DFT results

Formula & Symmetry & Case & Functional & Remark & Result \\
\hline
ZnCaBaS$_3$ & Cmcm & - & r²SCAN & - & lattice constant a 4.079 Å; lattice constant b 13.66 Å; lattice constant c 10.60 Å \\
In$_2$ZnIr & P6$_3$/mmc & - & MACE-MPA-0 (machine-learned potential) & - & volume 18.8 Å³ per atom \\
YScInN3 & P4/nmm & - & r²SCAN+rVV10 & - & volume 12.9 Å³ per atom \\
Fe$_4$RuV$_5$(101) slab & P4/mmm & 8.5 Å thick film & r²SCAN & doubtful & surface energy 2.86 J/m² \\
Sb4STe5 & Pm & Bi substituting for Te (site 5 of 5), 5% Bi & HSE06+D3(BJ) & - & theoretical widest gap near the Fermi level 0.266 eV; theoretical gap between filled and empty levels 0.000 eV \\
Hf7TiC6N2 & Cm & - & OFR2 & - & density of states within about 0.4 eV of the Fermi level 0.152 states/eV per atom \\
SrGeF6 & Fm-3m & (110) surface, 8.9 Å film & HISS & doubtful: it includes the strain energy of another functional's geometry & surface energy 0.59 J/m² \\
Hg$_4$CdS$_5$(010) slab & Cm & 8.3 Å thick film & r²SCAN & - & theoretical band gap 1.16 eV \\
La$_3$CaTe$_4$ & P6$_3$/mmc & - & v2-sregTM & - & density of states within about 0.4 eV of the Fermi level 0.592 states/eV per atom \\
CaCuIn4 & P21/m & neutral Cu vacancy, 24-atom cell, from the pure elements & optB88-vdW & doubtful: it includes the strain energy of another functional's geometry & defect formation energy 0.04 eV \\
Ag$_2$CaGeS$_4$ & I222 & - & LDA & doubtful: it includes the strain energy of another functional's geometry & energy of formation -0.73 eV per atom \\
BiSb$_3$S$_2$Se$_2$Te$_2$ & Pm & - & PET-OMat-S (machine-learned potential) & doubtful: it includes the strain energy of another functional's geometry & energy of formation -0.22 eV per atom \\
Zr2Ti2VN5 & R-3m & neutral V vacancy, 40-atom cell & SG4 & - & density of states within about 0.4 eV of the Fermi level 0.432 states/eV per atom \\
thortveitite (Sc$_2$Si$_2$O$_7$) & - & H incorporated on the O sublattice (site 3 of 3), substituted fraction x = 1/21 & r²SCAN & - & substitution energy 6.84 eV \\
Ti$_3$Hf$_3$Ge$_2$Si & P-62m & - & optB86b-vdW & - & density of states within about 0.2 eV of the Fermi level 0.532 states/eV per atom \\
Mg2TiAu3 & P4/mmm & (101) surface, 12.1 Å film & GGA-PBEsol & - & surface energy 1.42 J/m² \\
Co$_4$Fe$_3$ & I4/mmm & - & AM05 & - & net moment 2.11 μB per atom \\
Pd$_2$Co$_6$Fe & C2/m & - & MACE-MPA-0 (machine-learned potential) & - & volume 12.3 Å³ per atom \\
AlZrMg & P-62m & - & PET-OMat-S (machine-learned potential) & - & volume 20.1 Å³ per atom \\
TiMo3Se7Te & P1 & Bi substituting for Se (site 3 of 7), 1 in 14 & vdW-DF-cx & doubtful: it includes the strain energy of another functional's geometry & substitution energy 2.02 eV \\
CoTeI & Pmmn & sheet, 3 layers & r²SCAN & - & density of states within about 0.2 eV of the Fermi level 0.329 states/eV per atom \\
Al$_3$NiSc$_3$Si$_2$(10-10) slab & P-62m & 17.0 Å thick film & HSE & - & theoretical band gap 0.00 eV \\
Ni$_3$Co$_2$ & R-3m & - & PBEsol+DMFT & - & largest lasting moment of a d shell in the paramagnet 0.955 μB; largest instantaneous moment of a d shell 1.663 μB; mass enhancement of the quasiparticles 2.384 \\
FePd2Au & P4/mmm & Al substituting for Fe, 1 in 8 & GGA-PBEsol & - & density of states within about 0.4 eV of the Fermi level 0.657 states/eV per atom; spin polarisation near the Fermi level -50.48 %; net spin moment of the cell 25.2 μB; largest spin moment on one atom 3.096 μB \\
La2Pt4SnSi3 & C222 & Ga substituting for Si (5-fold site), 1 in 9 & GGA-PBEsol & - & density of states within about 0.4 eV of the Fermi level 0.493 states/eV per atom \\
ZnZr$_2$Mg$_2$ & I4/mmm & - & PET-OMat-S (machine-learned potential) & - & energy of formation -0.10 eV per atom \\
MnTaGe & P-62m & Zr incorporated on the Ta sublattice, substituted fraction x = 1/9 & HSE03 & - & density of states within about 0.4 eV of the Fermi level 0.366 states/eV per atom; spin polarisation near the Fermi level 24.52 %; net spin moment of the cell 27.89 μB; largest spin moment on one atom 3.584 μB \\
GaRhLa & P6$_3$/mmc & - & GGA-PBEsol & - & density of states within about 0.2 eV of the Fermi level 0.677 states/eV per atom; elastic constant C11 123.4 GPa; elastic constant C12 145.4 GPa; elastic constant C13 70.57 GPa; elastic constant C33 84.50 GPa; elastic constant C44 22.00 GPa \\
V$_3$SiC & Pnma & - & LDA & - & density of states within about 0.4 eV of the Fermi level 0.634 states/eV per atom \\
UOS & P4/nmm & - & GGA-PBEsol & - & net moment 0.64 μB per atom \\
SrFeRuO6 & P312 & - & GGA-PBEsol & doubtful & shear modulus (Hill average) 44.16 GPa; Young's modulus (Hill average) 116.4 GPa; largest spin moment on one atom 1.732 μB; energy of mixing from SrRu2O6 and SrFe2O6 in the P-31m structure -28.80 meV/atom; Poisson's ratio (Hill average) 0.319; longitudinal speed of sound in a polycrystal 5.820 km/s \\
Pt$_2$S$_2$SeTe & P2/m & neutral vacancy on the Pt sublattice (next to 4 S and 2 Se), 24-atom simulation cell & r²SCAN-L & - & density of states within about 0.4 eV of the Fermi level 0.415 states/eV per atom \\